Q: What does WC give for a slab model of the (100) surface of SrAl<sub>2</sub>Te<sub>4</sub> (slab thickness of about 12 Å, indexed in the ordered cell, Te atoms nearest the surface replaced with Se)?
A: The ionization potential (IP) is 5.35 eV.

Q: What does BEEF-vdW give for monoclinic In<sub>8</sub>N<sub>2</sub>As<sub>4</sub>BiSb (Cm, No. 8) (remark: doubtful: it includes the strain energy of another functional's geometry)?
A: The ΔH<sub>mix</sub> relative to In<sub>4</sub>NAs<sub>2</sub>Sb (P3m1) and In<sub>4</sub>NAs<sub>2</sub>Bi (P3m1) is 0.779 meV per atom.